Calculated properties

r²SCAN+U+rVV10 predicts that Cu(HSeO$_3$)$_2$·2H$_2$O [P2$_1$/c] has an energy above the ground-state hull of 0.0 meV per atom and a calculated density of 3.47 g cm⁻³.
r²SCAN+rVV10 predicts that CsCu$_2$TaSe$_4$ [Ama2] has a mean Bader atomic volume of cesium of 37.7 Å³, a mean Bader atomic volume of copper of 14.7 Å³, a mean Bader atomic volume of tantalum of 15.0 Å³ and a mean Bader atomic volume of selenium of 33.7 Å³.
r²SCAN gives Ti$_2$Ni$_9$Ge [P4/mmm] a d$_{NN}$(Ni–Ge) of 2.50 Å, a closest Ni–Ni contact distance of 2.50 Å and a d$_{NN}$(Ti–Ni) of 2.52 Å.
r²SCAN gives YMgNiPd [F-43m] a DOS at E$_F$ of 0.60 per eV per atom.
r²SCAN predicts that zinc monoarsenide [Cm] has a C46 of 13.3 GPa.
r²SCAN+rVV10 gives C$_{14}$H$_{12}$Cl$_2$CuN$_4$S$_2$ [P2$_1$] an average partial charge on copper by Bader partitioning of 1.02 e, an average partial charge on carbon by Bader partitioning of 0.18 e, an average partial charge on nitrogen by Bader partitioning of -1.30 e, an average partial charge on hydrogen by Bader partitioning of 0.20 e, an average partial charge on sulfur by Bader partitioning of 0.25 e and an average partial charge on chlorine by Bader partitioning of -0.63 e.
r²SCAN predicts that LaCo$_2$Ga$_9$ [P6/mmm] has an incompressibility of 97 GPa.
r²SCAN gives Ti$_4$RhN$_2$ [Cmcm] (remark: metallic, and in good metals electrons carry most of the heat) a bulk/shear modulus ratio of 1.78, a compressional wave velocity of 7.90 km/s, a transverse acoustic velocity of 4.48 km/s, a Debye sound velocity v$_D$ of 4.98 km/s, a Debye characteristic temperature of 643 K and a lower limit of lattice thermal conductivity of 1.8 W m-1 K-1.
r²SCAN predicts that Ta$_3$W [P2/m] has a CIELAB lightness of 75, a CIELAB red-green coordinate a* of 0.00, a color parameter b* of 0.00 and a C*$_{ab}$ of 0.00.
r²SCAN predicts that TiRu5Al4 [P4/mmm] has an E$_f$ of -0.75 eV/atom.
r²SCAN gives WPt$_2$ [Cmcm] a ħω_p of 3.96 eV, a v$_F$,rms of 4.93 ×10⁵ m/s, a resistivity–mean free path product (ρλ) of 16.8 ×10⁻¹⁶ Ω m², a minimum plasma energy ħω_p of 2.50 eV, a highest plasma frequency ω$_p$ in any direction of 5.34 eV and a resistivity scaling figure of merit ρλ for the best axis of 9.89 ×10⁻¹⁶ Ω m².
r²SCAN predicts that Ni5Ga2Al [Cmmm] has a mean Bader atomic volume of nickel of 12.6 Å³, a mean Bader atomic volume of gallium of 11.6 Å³ and a mean Bader atomic volume of aluminum of 5.4 Å³.
r²SCAN gives L12 hafnium trialuminide [Pm-3m] (remark: metallic, and in good metals electrons carry most of the heat) a Wiedemann–Franz estimate of κ$_e$ at T = 300 K of 89 W m-1 K-1, a bulk/shear modulus ratio of 1.59, a compressional wave velocity of 5.70 km/s, a transverse acoustic velocity of 3.33 km/s, a Debye sound velocity v$_D$ of 3.69 km/s, a Debye characteristic temperature of 430 K and a lower limit of lattice thermal conductivity of 1.1 W m-1 K-1.
r²SCAN gives CuAu$_4$Zn$_4$ [I4/mmm] an ε$_1$ at 633 nm of -17 and an imaginary part of the dielectric function at 633 nm of 11.
r²SCAN predicts that CaAgP [P4/nmm] has a VB1–VB2 splitting of 0.00 eV.
r²SCAN gives Ba$_3$In$_2$Sn$_2$ [C2/m] an optical absorption per unit volume of a small spherical particle in water between 400 and 700 nm of 16 μm²/μm³ and an optical absorption per unit volume of a small spherical particle in water between 700 and 1350 nm of 6.1 μm²/μm³.